Simulation summary

According to r2SCAN+D3(BJ), ZrTaSnS6 in Cm (+1% biaxial strain in the (001) plane) has a V/N of 22.2 Å³ per atom.

According to PET-OMat-S (machine-learned potential), CuLa3 in Pnma, no. 62 has a Debye temperature derived from elastic moduli of 135.8 K.

According to PBEsol, SnGaCuSe4 in I-4, no. 82 ((001) plane strained biaxially by +2%) has a calculated minimum direct band gap of 0.390 eV.

According to r2SCAN, ordered NiSi0.5Ge0.5 in Fm-3m, no. 225 (under 4 GPa) has an electronic DOS in a window of about ±0.2 eV centered on the Fermi energy of 0.345 states/eV per atom and an average v_F of 6.720 10⁵ m/s.

At the HSE06 level, LiNa2PSe4 in I-4, no. 82 shows an E_form of -0.86 eV atom⁻¹.

According to HSE06, Hf2PtGe in P21/m (+1.5% biaxial strain in the (001) plane, other dimensions held) has an electronic DOS in a window of about ±0.2 eV centered on the Fermi energy of 0.449 states/eV per atom, an E_strain of 9.888 meV atom⁻¹ and an average in-plane stress (σ_xx + σ_yy)/2 (tensile > 0) of 5.351 GPa.

At the EAM (force field) level, MgAu5Ag2 in I4/mmm (-1.5% biaxial strain in the (100) plane) shows an E_strain of 1.874 meV atom⁻¹ and an average in-plane stress (σ_xx + σ_yy)/2 (tensile > 0) of -1.261 GPa.

At the HSE06 level, Al2AuCuSe4 in I-4, no. 82 (under 2 GPa) shows an a of 5.702 Å, a cell parameter along the c axis of 11.02 Å, a mass per unit volume of 5.841 g/cm^3 and a mean nearest-neighbour (NN) spacing of 2.412 Å.

At the r2SCAN+D3(BJ) level, Zn4SrGe3 in P4/mmm, no. 123 shows a V/N of 18.8 Å³ per atom.

At the r2SCAN level, AgCuBa2Sb2 in P-6m2, no. 187 (+2% strain applied along the [11-20] axis) shows a V/N of 30.9 Å³ per atom.

At the r2SCAN level, RbCl in Fm-3m (on the lattice of KCl) shows a calculated E_gap of 6.08 eV. Experimentally, unstrained RbCl (Fm-3m) has a band gap of 8.29 eV.

At the MACE-MPA-0+D3(BJ) (machine-learned potential) level, SbSeCl in P6_3mc, no. 186 shows an E_form of -0.62 eV atom⁻¹.

At the PET-OMat-S (machine-learned potential) level, MnRh2S4 in Fd-3m (remark: without LO-TO splitting) shows a highest optical phonon frequency at Γ of 367 cm-1.

At the HSE06 level, TiMgCdSe4 in I-4, no. 82 shows a calculated E_gap of 2.05 eV.

According to PET-OMat-S (machine-learned potential), Cd3SbCl3 in Pm-3m, no. 221 (keeping the Cd3SbBr3 lattice) has a longitudinal sound velocity v_l (polycrystalline) of 3.180 km s⁻¹, an isotropic aggregate V_S of 1.765 km s⁻¹ and a Debye temperature derived from elastic moduli of 188.7 K.

At the r2SCAN level, NiIrZr2 in Amm2, no. 38 shows an E_form of -0.74 eV atom⁻¹.